PBE run on Cu3Sn in P63/mmc, at 3 GPa finished: ΔH relative to Pmmn = -1.910 meV per atom